Simulation summary

formula  space group  method  K_0 [GPa]
Tl2BaSnTe4  P-421c  r2SCAN+rVV10  24